compound & space group & method & Au–neighbour distance averaged over the 10 closest atoms [angstrom] & Pt–neighbour distance averaged over the 10 closest atoms [angstrom] \\
\hline
LuZrPt₃Au & No. 8 & PBE & 2.921 & 2.932 \\